Calculated properties

At the PBEsol level, trigonal RaMgPH (space group P3m1, No. 156) (+0.5% biaxial strain in the (0001) plane) shows a calculated smallest direct gap of 2.132 eV. At the HSE06 level, orthorhombic barium oxide BaO₃ (space group Aea2, No. 41) (at 5 GPa) shows a calculated smallest direct gap of 4.768 eV.